DFT results

At the DFT-r2SCAN level, rock salt LuS shows a density of 8.92 g/cm³, a formation energy ΔE<sub>cp</sub> relative to the most competing phases of -102 meV/atom, a cohesive energy of the solid of 5.71 eV/atom and a density of states at the Fermi energy of 0.41 per eV per atom.
At the DFT-r2SCAN level, BaLu2S4 (space group Cmcm) shows a density of 5.92 g/cm³ and a cohesive energy of the solid of 5.61 eV/atom. When BaLu2S4 (CaFe2O4 type, Pnma) is measured, the density is 5.99 g/cm³ (X-ray density).
At the r2SCAN+U level, NiCrB<sub>2</sub>O<sub>6</sub> (space group #1) shows a density of 4.05 g/cm³ and a formation energy ΔE<sub>cp</sub> relative to the most competing phases of 103 meV/atom.
At the DFT-PBEsol level, Pb<sub>8</sub>Te<sub>7</sub>I<sub>2</sub> (space group #8) shows a density of 7.72 g/cm³.
According to r2SCAN+D4, BiBrF8 (space group P2/c) has a density of 4.52 g/cm³ and a formation energy ΔE<sub>cp</sub> relative to the most competing phases of 100 meV/atom.
According to DFT-PBEsol, Mo<sub>2</sub>GaO<sub>6</sub> (space group #136) has a density of 6.27 g/cm³ and a density of states at the Fermi energy of 0.34 per eV per atom.
According to DFT-r2SCAN, AlPd<sub>2</sub>SrGe (space group #107) has a density of 6.61 g/cm³, a formation energy ΔE<sub>cp</sub> relative to the most competing phases of 103 meV/atom, a cohesive energy of the solid of 4.24 eV/atom and a density of states at the Fermi energy of 0.47 per eV per atom.
According to DFT-r2SCAN, IrTi<sub>3</sub>C<sub>2</sub> (space group #194) has a density of 8.39 g/cm³, a formation energy ΔE<sub>cp</sub> relative to the most competing phases of 71 meV/atom, a cohesive energy of the solid of 6.97 eV/atom and a density of states at the Fermi energy of 0.37 per eV per atom.
According to DFT-PBE, FeNaS<sub>2</sub> (space group #122) has a density of 2.58 g/cm³, a formation energy ΔE<sub>cp</sub> relative to the most competing phases of 41 meV/atom and a cohesive energy of the solid of 3.74 eV/atom.
According to DFT-r2SCAN, Sn<sub>2</sub>Ga<sub>2</sub>In<sub>2</sub>Mn<sub>6</sub>Li (space group #38) has a density of 6.81 g/cm³, a cohesive energy of the solid of 3.05 eV/atom and a density of states at the Fermi energy of 0.358 per eV per atom.
According to DFT-r2SCAN, MnRb<sub>2</sub>Se<sub>2</sub> (space group #72) has a density of 3.86 g/cm³, a formation energy ΔE<sub>cp</sub> relative to the most competing phases of -39 meV/atom and a cohesive energy of the solid of 3.24 eV/atom.
According to DFT-r2SCAN, UTc2 (space group Cmcm) has a density of 13.53 g/cm³, a formation energy ΔE<sub>cp</sub> relative to the most competing phases of 65 meV/atom, a cohesive energy of the solid of 6.06 eV/atom and a density of states at the Fermi energy of 1.25 per eV per atom.
According to DFT-r2SCAN, AlBe<sub>2</sub>KF<sub>8</sub> (space group #12) has a density of 2.54 g/cm³, a formation energy ΔE<sub>cp</sub> relative to the most competing phases of 5 meV/atom and a cohesive energy of the solid of 5.16 eV/atom.
According to r2SCAN+rVV10, Sc2InCl2F5 (space group I4/mmm) has a density of 3.22 g/cm³, a formation energy ΔE<sub>cp</sub> relative to the most competing phases of 174 meV/atom and a cohesive energy of the solid of 5.03 eV/atom.
According to DFT-r2SCAN, BiY<sub>2</sub>As (space group #141) has a density of 6.80 g/cm³, a formation energy ΔE<sub>cp</sub> relative to the most competing phases of 62 meV/atom, a cohesive energy of the solid of 4.76 eV/atom and a density of states at the Fermi energy of 0.10 per eV per atom.
According to r2SCAN+U, RuCrBa<sub>2</sub>O<sub>6</sub> (space group #166) has a density of 6.54 g/cm³ and a formation energy ΔE<sub>cp</sub> relative to the most competing phases of 10 meV/atom.
At the DFT-r2SCAN level, Rh<sub>4</sub>Co<sub>3</sub>Fe (space group #229) shows a density of 10.25 g/cm³, a cohesive energy of the solid of 5.14 eV/atom and a density of states at the Fermi energy of 0.71 per eV per atom.
At the DFT-r2SCAN level, LiGeBO<sub>4</sub> (space group #82) shows a density of 3.67 g/cm³, a formation energy ΔE<sub>cp</sub> relative to the most competing phases of -15 meV/atom and a cohesive energy of the solid of 5.55 eV/atom.
According to r2SCAN+rVV10, GaMg<sub>2</sub>CuS<sub>4</sub> (space group #31) has a density of 3.15 g/cm³, a formation energy ΔE<sub>cp</sub> relative to the most competing phases of 51 meV/atom and a cohesive energy of the solid of 4.04 eV/atom.
According to DFT-r2SCAN, Sc2PtIn (space group Fm-3m) has a density of 8.38 g/cm³, a formation energy ΔE<sub>cp</sub> relative to the most competing phases of 124 meV/atom, a cohesive energy of the solid of 4.88 eV/atom and a density of states at the Fermi energy of 0.56 per eV per atom.
At the r2SCAN+rVV10 level, NaCa3ZrSe5 (space group P-1) shows a density of 4.27 g/cm³, a formation energy ΔE<sub>cp</sub> relative to the most competing phases of 67 meV/atom, a cohesive energy of the solid of 4.68 eV/atom and a density of states at the Fermi energy of 0.09 per eV per atom.
According to DFT-r2SCAN, FeNi<sub>2</sub>Ge (space group #225) has a density of 8.77 g/cm³, a formation energy ΔE<sub>cp</sub> relative to the most competing phases of 59 meV/atom, a cohesive energy of the solid of 4.61 eV/atom and a density of states at the Fermi energy of 0.43 per eV per atom.
At the DFT-r2SCAN level, NaLiB2O4 (space group P-1) shows a density of 2.36 g/cm³ and a cohesive energy of the solid of 5.76 eV/atom.
At the r2SCAN+rVV10 level, WTa<sub>3</sub>BTe<sub>4</sub> (space group #46) (spin-unpolarized) shows a density of 9.39 g/cm³, a cohesive energy of the solid of 5.96 eV/atom and a density of states at the Fermi energy of 0.349 per eV per atom.